DD-PBE0 on HSE06 geometries predicts that Ir replacing Al in alpha-Al2O3 in R-3c, rhombohedral (charge +3, spin 3/2, about C3 symmetry, nucleus: Ir with 6 O at 1.87 to 1.94 Å, part of the defect and with the most spin) (remark: transition-metal guests' couplings missed their lab check; the orbital term is left out, and may be large; the isotropic part lacks core polarization) has an anisotropic ¹⁹³Ir hyperfine constant b (A∥ = a + 2b) of -0.04 MHz.
r²SCAN+rVV10 predicts that the reaction H2O(g) → OH* + H* (dissociative adsorption) at two atoms of one trimer (bare As and bare As) on bare GaAs(111)B surface in its (2×2) phase (1.66 nm² cell) (remark: other bonds change too) has a change in zero-point energy from the separated reactants to the product of -0.03 eV.
r²SCAN predicts that an O atom (bonded to 1 In and 3 Zn; 2.17 Å from the defect) at interstitial H (charge -1; as a hydroxyl; nearest metals Zn at 2.4 Å, Zn at 2.7 Å, In at 2.7 Å, In at 2.9 Å and In at 2.9 Å) in amorphous phase of In-Ga-Zn-O with 3:1:1 cation stoichiometry (remark: such values missed their lab check; a learned potential made the glass; metals trap two of the electrons, and in HSE06 such forms are almost never as stable as charge +1; includes a lasting rearrangement of the glass; the sign means little, as η is near 1) has a ¹⁷O quadrupole coupling constant (C_Q) of 1.14 MHz and a quadrupole asymmetry parameter η of 0.90.
r²SCAN+rVV10 predicts that a Cl atom (in AlCl2; bonded to Al, and to Ga of the surface) of reacted AlCl3 (split into AlCl2 (on Ga and N) and Cl (on Ga)) on pristine GaN(10-10) (coverage 1.01 per nm²) (remark: other products may be lower) has a length of the Cl–Al bond of 2.24 angstrom, an adsorbate–substrate bond distance d(Cl–Ga) of 2.49 angstrom and a height h above the top non-H atom of the adsorbate-free slab of 2.3 angstrom.